{"formula": "hafnium diselenide", "sg": "R-3m, #166", "case": "two-dimensional (2D) nanosheet, 4 layers", "observed": "bulk HfSe2 (phase not stated): band gap 1.13 eV (single crystal, 298 K, indirect, E perpendicular to c, optical transmission)", "xc": "rVV10", "computed band-gap energy [eV]": 0.42}
{"formula": "Zr₄N₅", "sg": "I4/m, #87", "case": "(100) facet, 14.4 Å film", "xc": "MACE-MPA-0 (machine-learned potential)", "surface energy γ [J/m2]": 1.59}
{"formula": "LaYRh₄Si₄", "sg": "P4/mmm, #123", "case": "neutral rhodium antisite on the lanthanum site, 40-atom cell", "xc": "r2SCAN+SOC", "density of states N(E) averaged over approximately EF ± 0.4 eV [states/eV per atom]": 0.411}
{"formula": "La4ZnAl2", "sg": "R-3m", "case": "(10-11) surface, 8.9 Å film", "xc": "HSE06", "work function [eV]": 2.97}
{"formula": "SrIr2B2", "sg": "Fddd", "case": "Ga substituting for B, 1 in 12", "xc": "PBEsol", "density of states N(E) averaged over approximately EF ± 0.4 eV [states/eV per atom]": 0.205}
{"formula": "D019 Ti₃Sn", "case": "(10-11) facet, 6.9 Å film", "xc": "PBEsol", "surface energy γ [J/m2]": 2.05}
{"formula": "ordered PbS₀.₇₅Se₀.₂₅", "sg": "P-1, #2", "case": "arsenic-on-selenium substitution, 1 in 4", "xc": "HSE12s", "computed largest energy gap near the Fermi level [eV]": 0.355, "computed HOMO-LUMO gap [eV]": 0.000}
{"formula": "Ag3Cu2Pt2", "sg": "Fmmm", "xc": "r2SCAN", "computed band-gap energy [eV]": 0.00}
{"formula": "Ca₄AuAgN₂", "sg": "Amm2, #38", "xc": "SevenNet-l3i5+D3(BJ) (machine-learned potential)", "Hill shear modulus [GPa]": 30.46, "Young's modulus (Voigt–Reuss–Hill average) [GPa]": 78.25, "polycrystalline Poisson's ratio ν (Hill average)": 0.284, "polycrystalline longitudinal sound velocity [km/s]": 4.377, "polycrystalline shear wave velocity [km/s]": 2.403, "Debye characteristic temperature from elastic data [K]": 296.8}
{"formula": "TlGaO2", "sg": "Ima2", "case": "(010) surface, 12.0 Å film", "xc": "HSE06", "computed band-gap energy [eV]": 3.05}
{"formula": "La₆SbAs₅", "sg": "C2/m, #12", "xc": "PBEsol", "mean bond length at the As site for 6-fold coordination [angstrom]": 3.069}
{"formula": "MgLa₂Y", "sg": "I-4m2, #119", "xc": "r2SCAN", "density of states N(E) averaged over approximately EF ± 0.2 eV [states/eV per atom]": 1.402, "average vF [10⁵ m/s]": 2.536}
{"formula": "Ta₂WS₅Se", "sg": "Cm, #8", "case": "nitrogen-on-sulfur substitution (site 3 of 3), 1 in 20", "xc": "r2SCAN+D3(BJ)", "length of lattice vector a [angstrom]": 5.690, "lattice parameter b [angstrom]": 9.842, "lattice constant c [angstrom]": 6.472, "mean distance between the dopant and its 3 nearest neighbours [angstrom]": 2.017, "atomic volume change ΔΩ/Ω0 [%]": 0.157}
{"formula": "CZTS", "sg": "I-42m, #121", "case": "tungsten-on-tin substitution, 1 in 5", "xc": "r2SCAN", "total magnetic moment per cell [μ_B]": 2, "largest atomic spin magnetic moment [μ_B]": 1.111}
{"formula": "Y₃Pd", "sg": "Pnma, #62", "case": "(100) facet, 7.0 Å film", "xc": "mBEEF", "remark": "doubtful: it includes the strain energy of another functional's geometry", "surface energy γ [J/m2]": 1.16}
{"formula": "TiV₂Sn", "sg": "P4₂/mmc, #131", "case": "niobium-on-titanium substitution, 25% Nb", "xc": "WC", "remark": "doubtful: the cells may differ in a second way, such as a distortion that only some of them made, so their differences needn't come from the stated change", "density of states N(E) averaged over approximately EF ± 0.4 eV [states/eV per atom]": 1.394}